DFT results

crystal  system  functional  remark  result
amorphous SiO2 surface bearing 4.1 OH groups per nm²  full inhibitor layer of hexamethyldisilazane (bound by SiMe3(NHSiMe3) + H* → SiC3H9* + SiC3H11N), lateral cell area 1.45 nm², 2.8 molecules per square nanometre  r2SCAN+rVV10  one patch of a glass that a learned potential made; the slab has a lower form  highest occupied level of the slab (relative to vacuum) -6.93 eV; lowest unoccupied level of the slab (relative to vacuum) -1.22 eV
Si(111) with chlorine termination  reaction SiH3(g) + Cl* → SiH3Cl(g) (abstraction by a radical) at a surface Si atom, in-plane supercell area of 1.15 nm²  r2SCAN+rVV10  its k-points omit Γ, so the gap may be too wide  highest occupied level of the slab (before the step, relative to vacuum) -6.01 eV; lowest unoccupied level of the slab (before the step, relative to vacuum) -4.82 eV; highest occupied level of the slab (after the step, with any gaseous product gone, relative to vacuum) -5.97 eV